DFT results

BaSnZr2O6 (Pmm2) / HSE06@PBE / computed minimum direct band gap: 4.196 eV
SnGeO$_{3}$ (C2/m), +0.75% biaxial strain in the (001) plane / PBE0@PBE / computed minimum direct band gap: 2.378 eV